DFT results

| Crystal | Space group | System | Method | Remark | Result | measured |
|---|---|---|---|---|---|---|
| Ga3AsP2 | Cmc21 | - | PBE+D3 | - | calculated E_gap 1.22 eV | - |
| Pb3Sn2S2Se3 | R-3m | (11-20) surface, 8.6 Å film | DFT-PBEsol | doubtful: it includes the strain energy of another functional's geometry | γ_surf 0.37 J m⁻² | - |
| ordered Hg0.5Zn0.5S(11-20) surface | P3m1 | 7.9 Å slab | DFT (LDA) | - | VBM depth below vacuum 5.92 eV | - |
| HfTa3Si4 | Pmm2 | - | DFT (LDA) | - | N(E) within ~0.4 eV of EF 0.491 states/eV per atom | - |
| wurtzite CdS | P63mc | - | DFT-PBEsol | - | lattice constant a 4.118 Å; cell parameter along the c axis 6.702 Å | a = 4.136, c = 6.713 Å (hexagonal) |
| YSc2N3 | Cmcm | - | DFT-PBE | - | lattice constant a 4.671 Å; b lattice parameter 13.91 Å; cell parameter along the c axis 4.671 Å | - |
| InAl2P2As(100) surface | Imm2 | 4.0 Å slab | DFT-PBEsol | - | VBM depth below vacuum 5.69 eV | - |
| Au2Ge | I41/amd | - | r2SCANh | - | calculated E_gap 0.00 eV | - |
| VMoN2 | P-6m2 | - | PET-OMAD-S (machine-learned potential) | - | volume 9.1 Å³ per atom | - |
| Fe2CoNi | Pmmm | (110) surface, 4.0 Å film | DFT-PBEsol | - | magnetic moment 1.95 μB per atom | - |
| Sn3Ge | P3m1 | - | PET-OMat-S (machine-learned potential) | - | volume 33.4 Å³ per atom | - |
| cubic SrTiO3 | Pm-3m | neutral Ti vacancy, 35-atom cell, from the pure elements | DFT-PBEsol | - | E_form 15.61 eV | - |